First-principles data

Task: estimate the DD-PBE0 on HSE06 geometries result for the phosphorus–manganese complex (P_N–Mn_Ga) in gallium mononitride (charge +1, spin 3/2, about Cs symmetry, nucleus: Ga with 4 N at 1.92 to 1.99 Å, 2.92 Å from the atom with the most spin) (remark: the isotropic part lacks core polarization).
Answer: isotropic hf interaction constant a of ⁶⁹Ga 19.0 MHz and ⁶⁹Ga anisotropic hyperfine parameter b (A∥ = a + 2b) 1.14 MHz